| Compound | System | Functional | Remark | Alloy formation energy referenced to the corresponding SnSSe and GeSSe sheets [meV per atom] |
|---|---|---|---|---|
| ordered Sn0.75Ge0.25SSe | two-dimensional (2D) nanosheet | RPBE+D3 | doubtful: the cell and its end members may not have kept one structure | 12.82 |